Compound; Space group; System; Theory; Remark; Result; lab value
TaB; Cmcm; +1.5% shear strain between [100] and [010]; DFT (PBEsol); without LO-TO splitting; highest optical phonon frequency at Γ 613 cm-1; -
TlCu3SeS; C2/m; -; DFT (PBEsol); -; "Voigt–Reuss–Hill shear modulus 16.69 GPa; Young's modulus E in the Hill approximation 44.70 GPa; max. Γ phonon freq. (computed cell) 325.6 cm-1; ν_H 0.339; v_L (polycrystal) 2.974 km s⁻¹; polycrystalline shear wave velocity 1.468 km s⁻¹"; -
BaTiP2S8; P-3; +1.5% biaxial strain in the (0001) plane; PET-OMat-S+D3(BJ) (machine-learned potential); -; average volume per atom 21.4 Å3/atom; -
L12 Ni3Ge; -; -1.5% biaxial strain in the (111) plane; CHGNet 0.3.0 (machine-learned potential); -; "ΔE vs. the undeformed cell 3.320 meV per atom; direction-averaged in-plane stress σ_ip (positive for tension) -2.964 GPa"; -
RbKLi2Se2; P4mm; -3% biaxial strain in the (110) plane; DFT-LDA; -; average volume per atom 22.4 Å3/atom; -
TiPb; Cmcm; -; HISS; -; calculated VBM–CBM gap 0.00 eV; -
LuSi2TaO8; I-4m2; -; DFT (PBEsol); doubtful: two programs disagree under PBEsol; harmonic average of the effective mass of holes over crystal directions 5.135 m₀; -
CuTaSn; P63/mmc; -; PET-OMat-S (machine-learned potential); -; formation energy per atom 0.16 eV/atom; -
HfNi5; Cmmm; -; HSE06 hybrid DFT; -; formation energy per atom -0.19 eV/atom; -
W5VN6; P-6m2; -; HSE06 hybrid DFT; -; calculated VBM–CBM gap 0.00 eV; -
Cd2HgSe2S; Cm; -; DFT (PBEsol); -; formation energy per atom -0.46 eV/atom; -
PtSeSO8; Cm; +1.6% biaxial strain in the (010) plane, other dimensions held; HISS; -; calculated lowest direct band-gap energy E_dir 4.616 eV; -
ZnSiN2; R-3m; +0.8% uniaxial strain along [0001]; DFT (PBEsol); -; "lattice parameter a 2.818 angstrom; cell parameter along the c axis 15.02 angstrom; density ρ 5.860 g cm⁻³; mean nearest-neighbour distance 1.989 angstrom; minimum first-shell coordination distance d_min of Si 1.917 angstrom; d_max from Si to its first coordination shell 1.917 angstrom"; -
NaAgPtH6; P312; -; r2SCAN meta-GGA; -; lowest q = 0 optical phonon frequency ν_opt (minus sign if imaginary) 35.63 cm-1; -
Au2HgSiSe4; I-42m; -; HISS; -; harmonic average of the effective mass of holes over crystal directions 0.141 m₀; -
LaCuO2; P63/mmc; -; HSE06 hybrid DFT; -; calculated lowest direct band-gap energy E_dir 3.981 eV; -
LiTiRhPb; F-43m; at 10 GPa; PET-OMAD-S (machine-learned potential); -; average volume per atom 14.7 Å3/atom; -
Cs2TlVSe4; I-42m; -1.5% uniaxial strain along [110]; DFT-LDA; -; "ΔE vs. the undeformed cell 0.035 meV per atom; uniaxial stress (tension positive) -0.028 GPa"; -
Cu6SnWSe4S4; Imm2; -; HSE06 hybrid DFT; -; average volume per atom 21.6 Å3/atom; -
Cd4O3S; I-42m; at 12 GPa; r2SCAN meta-GGA; -; average volume per atom 14.6 Å3/atom; -
Ca3N2; P-3m1; -; SOGGA; -; lowest q = 0 optical phonon frequency ν_opt (minus sign if imaginary) 123.9 cm-1; -
Cu2Co2PtNi; P4/mmm; -1% biaxial strain in the (001) plane; r2SCAN meta-GGA; -; "electronic DOS in a window of about ±0.2 eV centered on the Fermi energy 0.701 states/eV per atom; electron spin polarization in an energy window around E_F -49.67 %; max. atomic spin moment m_s 2.037 μB; ΔE vs. the undeformed cell 1.875 meV per atom; direction-averaged in-plane stress σ_ip (positive for tension) -2.554 GPa"; -
CuAlS2; P-4m2; -; r2SCAN meta-GGA; -; "lattice parameter a 3.707 angstrom; cell parameter along the c axis 5.322 angstrom; density ρ 3.512 g cm⁻³; mean nearest-neighbour distance 2.276 angstrom; minimum first-shell coordination distance d_min of Cu 2.292 angstrom; d_max from Cu to its first coordination shell 2.292 angstrom"; CuAlS2 (chalcopyrite, I-42d): density 3.47 g/cm³
YZnP; P-6m2; -; DFT (PBEsol); -; lowest q = 0 optical phonon frequency ν_opt (minus sign if imaginary) 68.57 cm-1; -
Mg3Cd2HgS6; P3m1; -; DFT-LDA; -; conduction-band effective mass 0.14 m₀; -
LiAlS2O8; C2/m; -; DFT (PBEsol); -; "lowest q = 0 optical phonon frequency ν_opt (minus sign if imaginary) -45.91 cm-1; one-third of the trace of the high-frequency dielectric tensor 2.599; orientationally averaged refractive index in the long-wavelength limit 1.612"; -
L12 TaCo3; Pm-3m; +0.8% biaxial strain in the (111) plane; r2SCAN meta-GGA; -; "lattice parameter a 3.614 angstrom; density ρ 12.58 g cm⁻³; mean nearest-neighbour distance 2.545 angstrom; minimum first-shell coordination distance d_min of Ta 2.545 angstrom; d_max from Ta to its first coordination shell 2.566 angstrom; (111) out-of-plane strain -0.426 %"; unstrained TaCo3 (α, Cu3Au type, Pm-3m): a = 3.647 Å (metastable phase, X-ray diffraction), density 12.25 g/cm³ (X-ray density, metastable phase, X-ray diffraction)
YScIn2N4; Pmm2; -1% uniaxial strain along [001]; r2SCAN meta-GGA; -; calculated lowest direct band-gap energy E_dir 2.101 eV; -
CuAu2Zn3; P4/mmm; -; DFT (PBEsol); -; formation energy per atom -0.18 eV/atom; -
Hf4PdZn; Cmmm; -; r2SCAN meta-GGA; without LO-TO splitting; highest optical phonon frequency at Γ 173 cm-1; -
Sn5Si2C; Cmm2; -; HSE06 hybrid DFT; -; formation energy per atom 0.46 eV/atom; -
Al3GaN3P; Cm; -; DFT (PBEsol); -; formation energy per atom -0.81 eV/atom; -